the gas-phase dissociative electron attachment e⁻ + GeHF2Cl → GeF2Cl + H⁻
functional: PBE0-D3(BJ)//ωB97X-D3(BJ)
remark: not checked against measurements
thermodynamic threshold energy at 0 K: 2.77 eV